DFT results

With r2SCAN+rVV10, we obtain for La6AsP2Se3 (C2/m) a N(EF) of 0.39 per eV per atom.